HSE06+D3(BJ) predicts that a Se vacancy with added NH near the interface of amorphous HfO2 on monolayer WSe2 (within 1L WSe2, 1.6 Å away from interface no. 1) (remark: one site in one model; one charge is only metastable; the passivant doesn't stay bonded at the defect; this method missed its lab check) has a CTL (+2/+1) referenced to the VBM of single-layer WSe2 of -0.19 eV and a CTL (+1/0) referenced to the VBM of single-layer WSe2 of -0.05 eV.